DFT results

1. HfO2/Si(001) interface with a nearby oxygen vacancy, 5.3 Å into the amorphous HfO2 from interface 1, the upper (001) face of Si against HfO2, at a site bonded to 3 Hf: r2SCAN (remark: one site in one model; shallow levels aren't counted; the defect moves or rebonds away from this site; a lower structure may be missing) stable charge across the gap of Si 2 e